{"formula": "Al₂Ga₃Sc(202̄1) slab", "sg": "P3̄m1", "xc": "r2SCAN", "E_surf [J/m²]": 0.9}